Calculated properties

Task: estimate the rSCAN result for ordered Na<sub>0.25</sub>Rb<sub>0.75</sub>H (C2) (remark: doubtful: it includes the strain energy of another functional's geometry).
Answer: energy relative to the ordered Pmmm structure -7.317 meV atom⁻¹